We ran r2SCAN on the barium germanide Ba2Ge3 (Cmcm, No. 63) and found that its mean atomic volume is 30.1 Å^3/atom.